Calculated properties

Compound; Space group; System; Method; Remark; E_f [eV]
InAl2As3; P3m1; neutral Li interstitial, 24-atom cell, from the pure elements; PBE+D3(BJ); doubtful: it includes the strain energy of another functional's geometry; 0.13
L11 CuPt; -; neutral missing Pt atom, Pt-rich limit, 32-atom supercell; PBE; -; 1.80
GaInSSe; P-6m2; neutral missing S atom, supercell size: 32 atoms, reference: pure elements; LDA; doubtful: it includes the strain energy of another functional's geometry; 3.41
Cl₄NRe; I4; neutral missing Re atom, supercell size: 24 atoms, reference: pure elements; r²SCAN+rVV10; doubtful: it includes the strain energy of another functional's geometry; 5.55
wurtzite MgS; -; neutral Mg self-interstitial, S-rich chemical potentials, 36 atoms per supercell, biaxial ε_∥ = +1.6% in (0001); PBEsol; -; 6.08
Zn₃Al₂SnO₈ (zinc aluminum tin oxide); Cm; neutral interstitial H, supercell size: 28 atoms, reference: pure elements; r2SCAN; -; 1.82
Cd₃HgS₃Se; P3m1; neutral Cd self-interstitial, supercell size: 32 atoms, reference: pure elements; rSCAN; doubtful: it includes the strain energy of another functional's geometry; 0.80
Ge₃Si; P3m1; neutral antisite Si on the Ge sublattice (next to 3 Ge and 1 Si), Ge-rich limit, 36-atom supercell; LDA; doubtful: it includes the strain energy of another functional's geometry; -0.09